r²SCAN+rVV10 run on Ge2MoO7 (P21/c) finished: theoretical density = 5.71 g cm⁻³, ΔE vs. competing phases = 39 meV atom⁻¹, E_coh = 5.35 eV per atom